DFT results

Crystal  Case  Method  Remark  Result
Q³ α-cristobalite SiO2(101) surface (4.9 SiOH nm⁻²)  band of the Hf-O stretch of O bonded to C and Hf (mixed with the O-C stretch of CH3 bonded to O; 2 modes per cell) at the reacting site before the step O-Hf(OMe)3* → O-HfH(OMe)2* + H2C=O (earlier: Hf(OMe)4 monomer binds at O-H and loses OMe as MeOH), in-plane cell area of 1.6 nm²  r2SCAN+rVV10  such values missed their lab check in r2SCAN+rVV10; less sure, as it couples to atoms that were held  lowest harmonic frequency in the band 482 cm-1; ν̃_harm of the band's highest-wavenumber component 503 cm-1; vibrational wavenumber (harmonic, probing field normal to the surface) 496 cm-1; ω_harm (E ∥ surface) 485 cm-1
4H-SiC(0001) with one Si–H bond at every outermost Si atom  band of the bend of SiH bonded to three C (10 modes per cell) at the reacting site before the step Si-H* + Hf(NMe2)4 → Si-Hf(NMe2)3* + HNMe2, in-plane cell area of 1.0 nm²  r2SCAN+rVV10  -  lowest harmonic frequency in the band 775 cm-1; ν̃_harm of the band's highest-wavenumber component 808 cm-1
uncovered (110) face of tungsten  band of the antisymmetric C-H stretch of CH3 bonded to N (mixed with the C-H stretch of CH3 bonded to Si and W; 2 modes per cell) at the reacting site after the step SiMe3(NMe2) → SiMe3* + NMe2*, in-plane cell area of 1.1 nm²  r2SCAN+rVV10  such values missed their lab check in r2SCAN+rVV10; the product may have lower forms  lowest harmonic frequency in the band 3020 cm-1; ν̃_harm of the band's highest-wavenumber component 3025 cm-1
amorphous InGaZnO4 with 6.9 OH per nm²  band of the symmetric C-H stretch of CH3 bonded to C (3 modes per cell) at the reacting site after the step O-H* + Si(OEt)4 → O-Si(OEt)3* + EtOH, 1.2 nm² cell  r2SCAN+rVV10  such values missed their lab check in r2SCAN+rVV10; one small patch, and a learned potential made the glass; the product may have lower forms  lowest harmonic frequency in the band 2996 cm-1; ν̃_harm of the band's highest-wavenumber component 3014 cm-1
β-Si3N4(0001) with 6.0 NH2 and 6.0 NH per nm²  band of the antisymmetric Hf-N stretch of NH2 bonded to Hf (2 modes per cell) at the reacting site before the step N-H* + N-Hf(NH2)3* → (N)2Hf(NH2)2* + NH3 (earlier: HfCl4 binds at N-H and loses Cl as HCl, then NH3 replaces the grafted group's Cl with NH2, releasing HCl (three times)), 1.5 nm² cell  r2SCAN+rVV10  such values missed their lab check in r2SCAN+rVV10; less sure, as it couples to atoms that were held  lowest harmonic frequency in the band 494 cm-1; ν̃_harm of the band's highest-wavenumber component 520 cm-1; vibrational wavenumber (harmonic, probing field normal to the surface) 494 cm-1; ω_harm (E ∥ surface) 516 cm-1
otherwise H-covered Si(110)  band of the bend of SiH bonded to three Si (4 modes per cell) beside the reacting site before the step Ga(CH3)3(g) → Ga(CH3)2* + CH3* (at two bonded surface atoms (bare Si and bare Si)), 1.3 nm² cell  r2SCAN+rVV10  -  lowest harmonic frequency in the band 589 cm-1; ν̃_harm of the band's highest-wavenumber component 649 cm-1
bare Ru(0001)  band of the bend of CH bonded to two C and Ru (mixed with the C-C stretch of CH bonded to two C and Ru; the highest in wavenumber of 6 such; 2 modes per cell) at the reacting site before the step C5H5* → C5H4* + H* (earlier: Cp is adsorbed alone), 1.0 nm² cell  r2SCAN+rVV10  such values missed their lab check in r2SCAN+rVV10  lowest harmonic frequency in the band 1360 cm-1; ν̃_harm of the band's highest-wavenumber component 1379 cm-1
Ir(111), with a quarter layer of O in fcc hollows (2×2)  band of the bend of CH bonded to two C and Ru (mixed with the C-C stretch of CH bonded to two C and Ru; the highest in wavenumber of 7 such; 3 modes per cell) at the reacting site after the step RuCp2 → C10H9Ru* + H* (RuCp2 dissociates at a C-H bond of a ring), 1.0 nm² cell  r2SCAN+rVV10  such values missed their lab check in r2SCAN+rVV10; the product may have lower forms  lowest harmonic frequency in the band 1425 cm-1; ν̃_harm of the band's highest-wavenumber component 1436 cm-1